Computed values

HSE06 (partly with r2SCAN force constants) + T-matrix and Boltzmann transport predicts that Ge on C's site in 3C-SiC (F-43m) (neutral, 1e20 defects/cm³) (remark: the same calculation in r2SCAN missed its lab check; may not be converged in the phonon mesh) has a lattice contribution to the thermal conductivity at 200 K of 316 W/m-K, a lattice contribution to the thermal conductivity at 400 K of 178 W/m-K and a lattice contribution to the thermal conductivity at 600 K of 128 W/m-K.